Formula, Symmetry, Case, Functional, E_f [eV]
La3BiS6, R-3, "neutral Bi vacancy, Bi-rich", DFT (r2SCAN), 4.25
delafossite AgLuO2, R-3m, "point defect V_O⁰, O-rich", hybrid DFT (HSE06), 4.37